First-principles data

At the r2SCAN meta-GGA level, the (011) surface of Na2S2O6·2H2O in Pnma (ending in H over O) shows an occupied surface-state level above the bulk VBM of 0.22 eV and a mean in-plane tensile surface stress of 0.3 N/m.